DFT results

monoclinic (P21/c) HfO2 with Ba on 6.25% of the cation sites and compensating vacancies on 3.12% of the O sites, stress-free, one quasi-random Hf30Ba2O62 cell; LDA (remark: not checked against measurements); smallest pseudocubic lattice constant 5.095 Å; intermediate pseudo-cubic cell parameter 5.099 Å; longest pseudocubic lattice parameter 5.312 Å
bare C54-TiSi2(001), surface Ti atom (bonded to 7 Si, and to O and C of the adsorbate; level with the adsorbate-free surface's top heavy atom; one of 2 alike) beside intact adsorbed W(CO)6, coverage 0.64 per nm²; r2SCAN on r2SCAN+rVV10 geometries (remark: the thin slab distorts; the surface is metastable, as it has a lower form; at best metastable, as a reacted form is lower); Bader atomic charge q(Ti) in the electronic ground state 1.47 e; atoms-in-molecules (AIM) charge on Ti with the core vacancy present and its charge counted 1.06 e; spread of the Ti 2p3/2 initial-state shifts across like atoms (highest minus lowest) 0.18 eV
amorphous indium gallium zinc oxide with an atomic ratio of In:Ga:Zn = 5:1:6, O atom (bonded to 2 In and 1 Zn; 1.82 Å from the defect) at interstitial H (charge -1; as a hydroxyl; nearest metals In at 2.6 Å, Zn at 2.6 Å, In at 2.7 Å, Zn at 2.7 Å and In at 2.8 Å); HSE06 on r2SCAN geometries (remark: such values missed their lab check; a learned potential made the glass; the structure isn't a minimum in HSE06; it may ionize in a larger cell; metals trap two of the electrons, and in HSE06 such forms are almost never as stable as charge +1; the sign means little, as η is near 1); ¹⁷O quadrupole coupling C_Q (eQV_zz/h) -3.30 MHz
the reaction Mo((CH3)3CNH)((CH3)3CN)(NH3)* → Mo((CH3)3CNH)((CH3)3CN)(NH2)* + H* on Mo/N-terminated β-Mo2N(001); rev-vdW-DF2 (remark: this method puts whole depositions too far uphill; the program warned about an electronic state); energy of reaction with all species adsorbed separately -0.71 eV
α-Ga2O3 (R-3c, No. 167), P substitutional on O, charge -1; HSE06; smallest eigenvalue of the on-site force-constant matrix of P 14.2 eV/Å²; on-site force constant of P along the intermediate principal axis 26.7 eV/Å²; P self-force constant along the stiffest principal axis 33.9 eV/Å²
amorphous In-Ga-Zn oxide (In:Ga:Zn = 4:2:3), O atom (neighbours Ga at 1.93 Å (which has 5 O), Zn at 1.93 Å (4 O), In at 2.13 Å (5 O); 3.11 Å from the defect) at an O vacancy holding two H (charge 0; as two H on metals; the missing O was bonded to 4 In; nearest metals In at 2.1 Å, In at 2.2 Å, In at 2.6 Å, In at 2.6 Å and In at 3.3 Å); HSE06 ΔSCF on r2SCAN geometries (remark: not checked against measurements; a learned potential made the glass); O 1s chemical shift in binding energy, referenced to the average of all O sites in the defect-free film -0.73 eV
RP Sr3Ti2O7, stress-free, space group I4/mmm, the ideal Ruddlesden-Popper cell's axes a ≤ b; r2SCAN+rVV10 (remark: this method missed its lab check); frequency of the a-polarised soft phonon 102 cm⁻¹; polar soft-mode frequency ω_SM along b 102 cm⁻¹; soft-mode frequency along the c axis 199 cm⁻¹; fraction of the a-axis ionic permittivity due to the soft mode 0.14; soft-mode fraction of the ionic dielectric tensor component ε_ion,bb 0.14; soft-mode fraction of the ionic dielectric tensor component ε_ion,cc 0.31
clean CoSi2(111) surface with Si–Co–Si trilayer termination, surface Si atom (bonded to 3 Co and 2 Si, and to Cl of the adsorbate; level with the adsorbate-free surface's top heavy atom) beside reacted InCl3 (split into Cl2In (on Co and Si) and Cl (on Co and Si)), coverage 0.91 per nm²; r2SCAN on r2SCAN+rVV10 geometries (remark: other products may be lower); Bader atomic charge q(Si) in the electronic ground state 0.90 e; atoms-in-molecules (AIM) charge on Si with the core vacancy present and its charge counted -0.03 e
Cu2O(100) with a bridging OH density of 5.6 nm⁻², as a model of the native oxide on Cu, inhibitor layer of 3-hexyne (bound by hexyne + H* → C6H11*), 1.43 nm² cell; HSE06-D3(BJ)//r2SCAN+rVV10 (remark: r2SCAN+rVV10 missed its lab check on layers' densities and losses; this layer may not form); reaction energy per newly adsorbed molecule as the surface density rises from 0 to 0.7 molecules/nm² -1.81 eV; reaction energy per newly adsorbed molecule as the surface density rises from 0.7 to 1.4 molecules/nm² -1.88 eV; reaction energy per newly adsorbed molecule as the surface density rises from 1.4 to 2.1 molecules/nm² -1.94 eV; reaction energy per newly adsorbed molecule as the surface density rises from 2.1 to 2.8 molecules/nm² -1.57 eV; reaction energy per newly adsorbed molecule as the surface density rises from 2.8 to 3.5 molecules/nm² -0.59 eV
amorphous InGaZnO4 generated with a cooling rate of 270 K/ps, Ga atom (bonded to 4 O at 1.78 to 1.94 Å), defect-free, quenched sample 3; r2SCAN (remark: such values missed their lab check; a learned potential made the glass); quadrupole interaction constant C_Q of the ⁷¹Ga nucleus -25.0 MHz; η (EFG) 0.41
4H-SiC, C antisite on the Si site neighboring an O substitutional on C, in its lowest form at each charge; HSE06 (remark: not checked against measurements); relaxation volume in charge state 0 -7.8 Å3; strain derivative of the formation energy in charge state 0 under tensile biaxial strain in the (001) plane 124 meV/%; strain derivative of the defect formation energy for uniaxial stress along [100] (tensile strain positive), charge state 0, minimum over defect orientations -17 meV/%; strain derivative of the defect formation energy for uniaxial stress along [100] (tensile strain positive), charge state 0, maximum over defect orientations 181 meV/%
substitutional Sb at a Si dangling-bond site back-bonded to three N atoms near the SiO2/Si3N4 interface, 6.8 Å into the amorphous Si3N4 from interface 1; HSE06 (remark: one site in one model; this method missed its lab check); one third of the trace of the 121Sb hyperfine tensor A, atom with the most spin, charge state -1 89.7 MHz